Simulation summary

| compound | space group | method | result |
|---|---|---|---|
| ThTe₃ | Cmcm, No. 63 | HSE | calculated E_g (direct) 1.20 eV; calculated E_gap with SO coupling 0.70 eV; calculated SOC-corrected minimum direct gap 1.00 eV |
| FeAl₂O₄ | I4₁/amd, No. 141 | r2SCAN+U | electron eff. mass (ab plane) 1.1 m_e; electron effective mass m_e* along the c direction 1.1 m_e |